Relaxed structures from a DFT study of Cd on Ga's site at the threading edge (a-type) dislocation in GaN (P63mc)

They can include metastable forms and reference structures, such as a clean host or a free molecule. Learned potentials proposed many of the starting structures, and made any amorphous part.

The defect in the dipole's cell (CdGa339N340, charge -1), relaxed in r2SCAN:
680
Lattice="27.1054 0 -0.0001 1.511 27.6512 -0.0001 0 0 10.3674" pbc="T T T"
Ga 16.187 1.612 0
Ga 19.52 1.552 0
Ga 22.86 1.601 0
Ga 12.817 1.768 0.001
Ga 26.25 1.752 0.001
Ga 2.557 1.933 0.001
Ga 9.426 1.946 0.001
Ga 4.122 4.735 0.002
Ga 7.866 4.753 0.003
Ga 17.965 9.782 0
Ga 24.174 9.826 0
Ga 11.896 10.133 0.002
Ga 13.502 12.9 -0.001
Ga 10.527 13.126 0.002
Ga 4.451 13.268 0.001
Ga 7.514 13.288 0.003
Cd 21.036 15.216 0.036
Ga 15.059 15.671 0.002
Ga 27 15.775 0.001
Ga 12.071 15.867 0.005
Ga 2.904 15.978 0.004
Ga 9.044 16.018 0.006
Ga 5.971 16.059 0.005
Ga 16.737 18.415 0.001
Ga 25.325 18.477 0
Ga 13.701 18.609 0.005
Ga 1.271 18.688 0.004
Ga 10.624 18.75 0.006
Ga 4.378 18.799 0.005
Ga 7.507 18.818 0.006
Ga 18.851 21.132 0.003
Ga 23.209 21.154 0.001
Ga 12.341 21.448 0.001
Ga 2.652 21.49 0.001
Ga 9.118 21.542 0.003
Ga 5.892 21.559 0.002
Ga 21.031 23.705 0.005
Ga 17.525 23.904 0.005
Ga 24.546 23.922 0.005
Ga 14.145 24.076 0.001
Ga 27.947 24.101 0.001
Ga 4.196 24.243 0.001
Ga 10.809 24.226 0.001
Ga 7.507 24.284 0.002
Ga 19.344 26.494 0
Ga 22.719 26.496 0
Ga 15.939 26.663 0.003
Ga 26.141 26.667 0.003
Ga 2.443 26.841 0.002
Ga 12.553 26.837 0.002
Ga 5.835 26.992 0.001
Ga 9.176 26.991 0.001
N 17.973 9.801 1.945
N 21.078 9.768 1.939
N 24.174 9.843 1.943
N 14.904 9.952 1.947
N 11.876 10.146 1.947
N 27.212 10.051 1.942
N 3.036 10.376 1.926
N 8.942 10.42 1.928
N 5.989 10.651 1.904
N 19.52 12.553 1.928
N 22.579 12.574 1.927
N 16.5 12.702 1.933
N 25.585 12.772 1.93
N 13.506 12.918 1.945
N 1.438 13.069 1.937
N 10.531 13.138 1.942
N 4.439 13.295 1.933
N 7.526 13.316 1.934
N 18.042 15.424 1.921
N 24.027 15.467 1.919
N 15.073 15.69 1.945
N 26.984 15.788 1.941
N 12.082 15.884 1.947
N 2.892 15.994 1.942
N 9.056 16.035 1.945
N 5.971 16.072 1.944
N 19.574 18.121 1.898
N 22.486 18.138 1.898
N 16.691 18.444 1.937
N 25.367 18.502 1.935
N 13.682 18.625 1.947
N 1.287 18.699 1.945
N 4.384 18.805 1.948
N 7.51 18.824 1.95
N 10.621 18.76 1.949
N 18.583 21.167 1.93
N 23.471 21.187 1.929
N 26.58 21.345 1.949
N 19.52 1.529 1.965
N 16.19 1.587 1.966
N 22.859 1.572 1.966
N 12.814 1.746 1.966
N 26.253 1.725 1.966
N 2.562 1.908 1.969
N 9.42 1.925 1.969
N 5.995 2.087 1.976
N 17.879 4.273 1.96
N 21.165 4.258 1.96
N 24.475 4.33 1.961
N 14.583 4.368 1.962
N 0.734 4.491 1.965
N 11.24 4.535 1.966
N 4.17 4.707 1.974
N 7.817 4.727 1.975
N 19.523 7 1.953
N 22.734 7.021 1.953
N 16.319 7.066 1.955
N 25.959 7.136 1.955
N 13.118 7.211 1.957
N 2.095 7.359 1.953
N 9.891 7.413 1.956
N 5.212 7.797 1.954
N 6.78 7.808 1.955
N 15.491 21.303 1.95
N 12.315 21.45 1.954
N 2.679 21.486 1.954
N 9.114 21.539 1.956
N 5.899 21.553 1.956
N 21.031 23.645 1.981
N 17.51 23.891 1.97
N 24.561 23.906 1.969
N 14.135 24.064 1.963
N 27.957 24.083 1.962
N 4.199 24.224 1.962
N 10.808 24.212 1.963
N 7.507 24.269 1.963
N 19.349 26.463 1.971
N 22.715 26.463 1.971
N 15.937 26.64 1.967
N 26.144 26.638 1.967
N 2.445 26.814 1.965
N 12.552 26.815 1.966
N 5.832 26.967 1.968
N 9.18 26.968 1.968
N 21.036 15.294 2.161
Ga 19.915 19.941 2.482
Ga 22.142 19.957 2.481
Ga 17.849 0.673 2.592
Ga 21.192 0.672 2.592
Ga 14.469 0.827 2.594
Ga 24.587 0.824 2.594
Ga 0.889 0.999 2.595
Ga 11.083 1.003 2.595
Ga 4.309 1.17 2.593
Ga 7.68 1.172 2.593
Ga 16.215 3.437 2.593
Ga 19.519 3.378 2.592
Ga 22.831 3.42 2.592
Ga 12.879 3.588 2.594
Ga 26.187 3.563 2.593
Ga 2.485 3.75 2.598
Ga 9.498 3.769 2.598
Ga 5.995 3.967 2.599
Ga 17.907 6.12 2.592
Ga 21.135 6.103 2.592
Ga 14.683 6.214 2.593
Ga 24.374 6.173 2.591
Ga 0.531 6.33 2.592
Ga 11.448 6.378 2.593
Ga 3.818 6.532 2.594
Ga 8.175 6.554 2.596
Ga 19.52 8.845 2.591
Ga 16.399 8.912 2.595
Ga 22.649 8.864 2.592
Ga 25.759 8.976 2.595
Ga 13.324 9.058 2.596
Ga 1.7 9.187 2.597
Ga 10.292 9.248 2.599
Ga 4.61 9.555 2.592
Ga 7.378 9.571 2.593
Ga 17.978 11.642 2.584
Ga 21.057 11.61 2.576
Ga 24.132 11.684 2.583
Ga 14.948 11.801 2.591
Ga 27.149 11.898 2.589
Ga 11.947 12 2.594
Ga 3.006 12.2 2.593
Ga 8.973 12.242 2.595
Ga 5.987 12.408 2.595
Ga 19.497 14.366 2.622
Ga 22.589 14.388 2.621
Ga 16.497 14.539 2.581
Ga 25.584 14.607 2.579
Ga 13.522 14.767 2.594
Ga 1.439 14.901 2.593
Ga 10.528 14.971 2.596
Ga 4.447 15.1 2.597
Ga 7.507 15.121 2.598
Ga 21.036 17.107 2.601
Ga 18.066 17.243 2.568
Ga 24.006 17.285 2.567
Ga 15.134 17.533 2.592
Ga 26.934 17.621 2.592
Ga 12.116 17.72 2.595
Ga 2.86 17.815 2.595
Ga 5.952 17.892 2.596
Ga 9.053 17.858 2.596
Ga 16.986 20.261 2.586
Ga 25.079 20.311 2.586
Ga 13.861 20.454 2.588
Ga 28.22 20.52 2.588
Ga 4.306 20.63 2.592
Ga 10.693 20.589 2.592
Ga 7.504 20.651 2.593
Ga 19.158 22.915 2.595
Ga 22.906 22.933 2.594
Ga 15.764 23.119 2.586
Ga 26.316 23.156 2.586
Ga 2.561 23.312 2.59
Ga 12.434 23.279 2.59
Ga 5.864 23.385 2.592
Ga 9.145 23.372 2.592
Ga 21.031 25.545 2.589
Ga 17.597 25.721 2.593
Ga 24.473 25.733 2.593
Ga 14.205 25.896 2.593
Ga 27.886 25.911 2.593
Ga 4.168 26.062 2.592
Ga 7.506 26.111 2.592
Ga 10.837 26.052 2.592
N 17.91 6.122 4.545
N 21.128 6.107 4.545
N 14.706 6.213 4.545
N 24.351 6.176 4.544
N 0.452 6.319 4.542
N 11.532 6.364 4.543
N 3.563 6.489 4.523
N 8.437 6.51 4.525
N 19.515 8.834 4.536
N 16.398 8.898 4.538
N 22.645 8.854 4.535
N 13.339 9.041 4.538
N 25.747 8.961 4.535
N 1.664 9.165 4.532
N 10.332 9.223 4.536
N 4.539 9.539 4.505
N 7.453 9.556 4.506
N 17.96 11.619 4.523
N 21.057 11.582 4.514
N 24.149 11.661 4.521
N 14.936 11.781 4.534
N 27.16 11.88 4.531
N 11.941 11.978 4.538
N 3.005 12.192 4.525
N 8.978 12.235 4.528
N 5.989 12.372 4.515
N 16.483 14.525 4.521
N 25.601 14.595 4.518
N 13.51 14.746 4.538
N 1.451 14.889 4.532
N 10.52 14.959 4.537
N 4.456 15.083 4.531
N 7.5 15.104 4.532
N 21.039 17.038 4.525
N 18.081 17.248 4.498
N 23.994 17.292 4.497
N 15.145 17.519 4.537
N 26.924 17.612 4.534
N 12.118 17.71 4.541
N 2.858 17.808 4.538
N 9.049 17.849 4.541
N 5.949 17.887 4.54
N 20.246 19.873 4.53
N 21.814 19.885 4.529
N 17.134 20.255 4.544
N 24.934 20.309 4.543
N 13.905 20.453 4.549
N 28.178 20.523 4.547
N 4.294 20.636 4.548
N 10.703 20.591 4.549
N 7.502 20.656 4.548
N 17.845 0.698 4.56
N 21.196 0.699 4.559
N 14.468 0.851 4.558
N 24.587 0.852 4.557
N 0.889 1.028 4.559
N 11.083 1.027 4.559
N 4.314 1.203 4.564
N 7.675 1.203 4.564
N 19.518 3.394 4.553
N 22.83 3.439 4.553
N 16.215 3.452 4.554
N 12.885 3.601 4.555
N 26.18 3.582 4.554
N 2.473 3.764 4.562
N 9.511 3.779 4.563
N 5.996 4.025 4.575
N 19.476 14.332 4.555
N 22.612 14.354 4.554
N 19.207 22.948 4.566
N 22.859 22.968 4.565
N 15.783 23.132 4.557
N 26.298 23.173 4.556
N 2.555 23.331 4.554
N 12.439 23.294 4.555
N 5.863 23.401 4.553
N 9.145 23.386 4.553
N 21.031 25.583 4.567
N 17.602 25.744 4.561
N 24.469 25.76 4.56
N 14.206 25.919 4.558
N 27.884 25.94 4.557
N 4.171 26.091 4.558
N 7.506 26.133 4.557
N 10.833 26.077 4.558
Ga 4.884 7.715 5.088
Ga 7.111 7.731 5.09
Ga 16.187 1.612 5.184
Ga 19.52 1.553 5.183
Ga 22.86 1.602 5.184
Ga 12.818 1.768 5.185
Ga 26.249 1.753 5.185
Ga 2.556 1.933 5.185
Ga 9.426 1.946 5.185
Ga 5.995 2.12 5.182
Ga 17.881 4.291 5.182
Ga 21.162 4.278 5.182
Ga 14.59 4.384 5.181
Ga 24.466 4.351 5.181
Ga 0.712 4.507 5.179
Ga 11.262 4.546 5.179
Ga 4.122 4.735 5.186
Ga 7.866 4.753 5.187
Ga 19.522 7.011 5.181
Ga 22.72 7.032 5.18
Ga 16.332 7.073 5.181
Ga 25.912 7.143 5.179
Ga 13.166 7.211 5.18
Ga 1.946 7.353 5.181
Ga 10.042 7.403 5.182
Ga 17.972 9.803 5.182
Ga 21.074 9.771 5.18
Ga 24.167 9.846 5.182
Ga 14.912 9.946 5.184
Ga 27.193 10.046 5.183
Ga 11.896 10.133 5.186
Ga 3.011 10.377 5.181
Ga 8.969 10.418 5.182
Ga 5.989 10.576 5.171
Ga 19.518 12.525 5.18
Ga 22.581 12.547 5.18
Ga 16.501 12.696 5.181
Ga 25.583 12.767 5.18
Ga 13.504 12.899 5.184
Ga 1.441 13.059 5.183
Ga 10.528 13.126 5.187
Ga 4.45 13.267 5.185
Ga 7.514 13.288 5.186
Ga 21.038 15.255 5.16
Ga 18.044 15.428 5.18
Ga 24.028 15.472 5.179
Ga 15.079 15.665 5.183
Ga 26.98 15.768 5.182
Ga 12.08 15.865 5.188
Ga 2.895 15.975 5.188
Ga 9.047 16.017 5.19
Ga 5.969 16.058 5.189
Ga 19.641 18.108 5.175
Ga 22.423 18.126 5.175
Ga 16.739 18.414 5.185
Ga 25.322 18.475 5.185
Ga 13.705 18.606 5.189
Ga 1.267 18.684 5.188
Ga 10.626 18.748 5.19
Ga 4.376 18.797 5.189
Ga 7.507 18.817 5.189
Ga 18.856 21.113 5.184
Ga 23.203 21.136 5.182
Ga 15.581 21.285 5.183
Ga 26.494 21.332 5.183
Ga 12.342 21.447 5.185
Ga 2.651 21.488 5.185
Ga 9.119 21.542 5.186
Ga 5.891 21.558 5.186
Ga 21.031 23.701 5.19
Ga 17.527 23.897 5.189
Ga 24.544 23.916 5.189
Ga 14.146 24.076 5.185
Ga 27.946 24.1 5.185
Ga 4.196 24.242 5.185
Ga 10.81 24.226 5.185
Ga 7.506 24.284 5.185
Ga 19.345 26.493 5.184
Ga 22.719 26.495 5.184
Ga 15.94 26.662 5.187
Ga 26.14 26.666 5.187
Ga 2.442 26.841 5.186
Ga 12.554 26.837 5.186
Ga 5.835 26.992 5.184
Ga 9.176 26.991 5.185
N 19.52 1.529 7.148
N 16.19 1.587 7.15
N 22.859 1.572 7.149
N 12.814 1.746 7.15
N 26.253 1.725 7.149
N 17.879 4.273 7.144
N 21.165 4.258 7.143
N 24.475 4.329 7.145
N 14.583 4.368 7.146
N 0.734 4.491 7.148
N 11.24 4.535 7.149
N 19.522 6.999 7.136
N 22.735 7.02 7.136
N 16.319 7.066 7.137
N 25.959 7.136 7.137
N 13.118 7.212 7.141
N 2.095 7.359 7.137
N 9.891 7.414 7.139
N 5.212 7.797 7.138
N 6.78 7.808 7.139
N 17.973 9.803 7.125
N 21.078 9.763 7.124
N 24.174 9.846 7.123
N 14.904 9.954 7.131
N 11.876 10.146 7.131
N 27.212 10.052 7.126
N 3.036 10.377 7.109
N 8.942 10.42 7.111
N 5.989 10.651 7.088
N 19.526 12.529 7.1
N 22.573 12.551 7.1
N 16.505 12.706 7.123
N 25.579 12.776 7.12
N 13.507 12.917 7.129
N 1.437 13.068 7.121
N 10.532 13.138 7.125
N 4.439 13.295 7.116
N 7.526 13.316 7.118
N 21.037 15.29 7.091
N 18.031 15.444 7.099
N 24.038 15.488 7.098
N 15.075 15.688 7.125
N 26.981 15.786 7.121
N 12.083 15.884 7.129
N 2.891 15.994 7.125
N 9.056 16.034 7.128
N 5.971 16.072 7.127
N 19.557 18.135 7.077
N 22.503 18.152 7.075
N 16.688 18.446 7.122
N 25.369 18.503 7.12
N 13.682 18.625 7.13
N 1.288 18.699 7.128
N 4.385 18.804 7.132
N 7.51 18.824 7.133
N 10.621 18.76 7.133
N 18.586 21.166 7.111
N 23.468 21.187 7.11
N 15.491 21.304 7.134
N 26.581 21.346 7.132
N 12.315 21.45 7.138
N 2.679 21.486 7.137
N 9.114 21.539 7.14
N 5.899 21.553 7.139
N 14.135 24.064 7.146
N 27.957 24.083 7.146
N 4.199 24.224 7.146
N 10.808 24.212 7.146
N 7.507 24.269 7.146
N 2.445 26.814 7.149
N 12.552 26.815 7.15
N 2.562 1.909 7.152
N 9.42 1.925 7.153
N 5.995 2.087 7.159
N 4.17 4.707 7.157
N 7.817 4.727 7.159
N 21.031 23.645 7.166
N 17.509 23.892 7.153
N 24.561 23.906 7.152
N 19.349 26.463 7.155
N 22.715 26.463 7.155
N 15.937 26.64 7.151
N 26.144 26.638 7.15
N 5.832 26.967 7.152
N 9.179 26.968 7.152
Ga 19.499 14.363 7.74
Ga 22.587 14.385 7.74
Ga 21.037 17.106 7.721
Ga 19.916 19.944 7.683
Ga 22.141 19.96 7.681
Ga 17.849 0.673 7.776
Ga 21.192 0.672 7.776
Ga 14.469 0.828 7.778
Ga 24.587 0.824 7.778
Ga 0.89 0.999 7.779
Ga 11.083 1.003 7.779
Ga 4.309 1.17 7.776
Ga 7.68 1.172 7.776
Ga 16.215 3.436 7.776
Ga 19.519 3.378 7.776
Ga 22.831 3.42 7.776
Ga 12.879 3.588 7.777
Ga 26.187 3.563 7.777
Ga 2.485 3.75 7.782
Ga 9.498 3.769 7.782
Ga 5.995 3.967 7.782
Ga 17.907 6.119 7.776
Ga 21.135 6.103 7.775
Ga 14.683 6.215 7.776
Ga 24.375 6.173 7.775
Ga 0.531 6.33 7.775
Ga 11.448 6.379 7.776
Ga 3.818 6.532 7.777
Ga 8.175 6.555 7.779
Ga 19.518 8.843 7.774
Ga 16.4 8.912 7.778
Ga 22.651 8.863 7.774
Ga 25.758 8.976 7.778
Ga 13.324 9.059 7.78
Ga 1.699 9.188 7.781
Ga 10.292 9.248 7.783
Ga 4.61 9.555 7.776
Ga 7.378 9.571 7.776
Ga 17.982 11.643 7.781
Ga 21.057 11.601 7.773
Ga 24.128 11.685 7.78
Ga 14.95 11.802 7.777
Ga 27.147 11.899 7.775
Ga 11.948 12 7.779
Ga 3.005 12.199 7.778
Ga 8.973 12.242 7.779
Ga 5.987 12.408 7.779
Ga 16.502 14.544 7.781
Ga 25.579 14.612 7.78
Ga 13.524 14.768 7.778
Ga 1.438 14.901 7.777
Ga 10.529 14.971 7.779
Ga 4.447 15.1 7.78
Ga 7.507 15.121 7.781
Ga 18.064 17.251 7.77
Ga 24.008 17.293 7.769
Ga 15.132 17.532 7.774
Ga 26.936 17.619 7.774
Ga 12.116 17.72 7.778
Ga 2.86 17.815 7.779
Ga 5.952 17.892 7.78
Ga 9.052 17.857 7.78
Ga 16.987 20.263 7.769
Ga 25.078 20.313 7.769
Ga 13.861 20.454 7.771
Ga 28.22 20.519 7.772
Ga 4.306 20.63 7.775
Ga 10.693 20.589 7.775
Ga 7.504 20.651 7.776
Ga 19.158 22.916 7.778
Ga 22.907 22.935 7.777
Ga 15.764 23.12 7.77
Ga 26.316 23.157 7.77
Ga 2.561 23.312 7.773
Ga 12.434 23.279 7.773
Ga 5.864 23.384 7.775
Ga 9.145 23.372 7.775
Ga 21.031 25.546 7.773
Ga 17.597 25.721 7.776
Ga 24.474 25.733 7.776
Ga 14.205 25.896 7.776
Ga 27.886 25.912 7.776
Ga 4.168 26.062 7.776
Ga 7.506 26.111 7.776
Ga 10.837 26.052 7.776
N 19.304 14.229 9.606
N 22.784 14.254 9.606
N 21.039 17.164 9.587
N 17.844 0.699 9.743
N 21.196 0.699 9.743
N 14.467 0.852 9.741
N 24.588 0.853 9.741
N 0.89 1.028 9.743
N 11.082 1.027 9.743
N 4.315 1.203 9.747
N 7.675 1.203 9.748
N 19.518 3.392 9.737
N 22.83 3.438 9.737
N 16.214 3.451 9.737
N 12.884 3.6 9.738
N 26.181 3.581 9.738
N 2.474 3.763 9.745
N 9.511 3.779 9.746
N 17.909 6.118 9.729
N 21.128 6.103 9.728
N 14.703 6.208 9.729
N 24.352 6.173 9.728
N 0.455 6.315 9.725
N 11.531 6.363 9.727
N 3.564 6.489 9.707
N 8.437 6.51 9.708
N 19.514 8.826 9.719
N 22.645 8.846 9.718
N 16.39 8.885 9.72
N 25.754 8.948 9.717
N 13.337 9.039 9.722
N 1.666 9.164 9.716
N 10.331 9.223 9.72
N 4.54 9.538 9.688
N 7.453 9.555 9.689
N 17.941 11.582 9.715
N 21.056 11.577 9.712
N 24.167 11.624 9.713
N 14.93 11.778 9.718
N 27.165 11.877 9.715
N 11.938 11.977 9.722
N 3.007 12.192 9.709
N 8.977 12.235 9.711
N 5.99 12.371 9.699
N 16.44 14.53 9.714
N 25.643 14.601 9.713
N 13.494 14.748 9.721
N 1.467 14.891 9.715
N 10.514 14.959 9.72
N 4.461 15.083 9.714
N 7.5 15.104 9.716
N 18.077 17.246 9.698
N 23.999 17.29 9.697
N 15.139 17.523 9.72
N 26.93 17.617 9.716
N 12.115 17.711 9.725
N 2.861 17.81 9.722
N 5.95 17.887 9.724
N 9.048 17.85 9.725
N 20.246 19.919 9.728
N 21.815 19.93 9.727
N 17.133 20.259 9.728
N 24.935 20.313 9.726
N 13.903 20.456 9.732
N 28.179 20.526 9.73
N 4.295 20.637 9.731
N 10.702 20.592 9.732
N 7.502 20.657 9.732
N 19.202 22.963 9.748
N 22.865 22.983 9.747
N 15.782 23.134 9.741
N 26.299 23.176 9.74
N 2.556 23.333 9.737
N 12.438 23.295 9.738
N 5.863 23.402 9.737
N 9.144 23.387 9.737
N 17.6 25.749 9.744
N 24.471 25.764 9.743
N 14.205 25.92 9.742
N 27.885 25.941 9.741
N 4.171 26.091 9.742
N 7.506 26.133 9.741
N 10.832 26.077 9.742
N 5.997 4.025 9.759
N 21.031 25.587 9.75
Ga 4.885 7.715 10.272
Ga 7.111 7.731 10.274
Ga 18.04 15.406 10.348
Ga 24.032 15.451 10.348
Ga 19.651 18.119 10.343
Ga 22.414 18.138 10.343
Ga 5.996 2.12 10.366
Ga 17.88 4.288 10.366
Ga 21.162 4.275 10.366
Ga 24.467 4.349 10.365
Ga 14.588 4.381 10.365
Ga 0.714 4.505 10.363
Ga 11.261 4.545 10.363
Ga 19.522 7.006 10.364
Ga 22.72 7.027 10.364
Ga 16.329 7.065 10.365
Ga 25.916 7.136 10.363
Ga 13.165 7.21 10.364
Ga 1.947 7.352 10.364
Ga 10.042 7.403 10.366
Ga 21.074 9.765 10.362
Ga 14.911 9.944 10.366
Ga 27.193 10.045 10.365
Ga 3.011 10.377 10.364
Ga 8.969 10.418 10.366
Ga 5.989 10.576 10.354
Ga 19.498 12.52 10.353
Ga 22.6 12.543 10.352
Ga 16.501 12.695 10.355
Ga 25.583 12.767 10.354
Ga 1.442 13.061 10.365
Ga 15.58 21.287 10.366
Ga 26.495 21.334 10.366
